Computed values

Compound & Space group & Case & Theory & Remark & Result \\
\hline
BaY2ZnO5 & Pnma & (001) surface, ending in BaO over Y & r2SCAN meta-GGA & - & empty surface states below conduction bottom 0.81 eV; tensile surface stress averaged over directions -0.8 N/m \\
PtSi3P2 & P1 & Se on P's site, site 1a at 0.44 0.68 0.33, in the growth that favours it most & r²SCAN with HSE06 band edges & further charges may be stable & formation energy with Fermi level at valence band top (charge +1) 0.11 eV; formation energy with Fermi level at valence band top (charge 0) 1.12 eV \\
orthorhombic GeNi & Pnma, orthorhombic & single tungsten impurity atom & r2SCAN meta-GGA & it replaces Ni & heat of solution at saturation 1.50 eV; change of volume 8.0 Å³ per solute atom \\
orthorhombic GeS2 & Fdd2 & S on Ge's site, site 16b at 0.12 0.11 0.27 & r²SCAN+rVV10 with HSE06 band edges & further charges may be stable & zero phonon line (hole capture at charge -1) 2.19 eV; relaxation energy (hole capture at charge -1) 1.00 eV; emission peak if radiative (hole capture at charge -1) 1.19 eV; emission width at 300 K (hole capture at charge -1) 0.55 eV \\
Pd3Te4 & C2/m & - & r2SCAN meta-GGA & - & states at Fermi level with spin-orbit coupling 0.44 per eV per atom \\
beta-Si3N4 & P63/m & Ge on Si's site next to Ge on Si's site & HSE06 hybrid DFT & - & metastable transition level above valence band (0/-1) 5.54 eV; metastable transition level below conduction band (0/-1) 0.24 eV; metastable transition level above valence band (-1/-2) 3.79 eV; metastable transition level below conduction band (-1/-2) 1.98 eV \\
GeRh(011) & Pnma, orthorhombic & terminated by Ge over Rh & r2SCAN meta-GGA & - & tensile surface stress averaged over directions -0.2 N/m \\
wolframite-type MgMoO4(001) & - & terminated by O over O and MgMo & r2SCAN meta-GGA & - & tensile surface stress averaged over directions 0.0 N/m \\
Gd2Ge3Zn6(0001) & P-62m, hexagonal & terminated by Zn3Ge3 over Gd2Zn3 & r2SCAN meta-GGA & - & work function 5.06 eV \\
NaO4RhZr & Imma, orthorhombic & Zr self-interstitial (Zr_i) & r²SCAN with HSE06 band edges & further charges may be stable & transition level above valence band (+4/+3) 1.45 eV; transition level below conduction band (+4/+3) 1.63 eV; transition level above valence band (+3/+2) 1.62 eV; transition level below conduction band (+3/+2) 1.46 eV \\
Be2SSe & I-42d, tetragonal & Se monovacancy (V_Se) & DD-RSH-CAM & further charges may be stable & transition level above valence band (+2/+1) 2.38 eV; transition level below conduction band (+2/+1) 1.83 eV; transition level above valence band (+1/0) 2.52 eV; transition level below conduction band (+1/0) 1.70 eV \\
MoRu7 & P-6m2 & (10-10) surface, ending in 2 Ru over MoRu and, on the other side, ending in 2 Ru over 2 Ru and MoRu & r2SCAN meta-GGA & - & mean surface energy 2.99 J/m²; mean tensile surface stress averaged over directions 3.5 N/m \\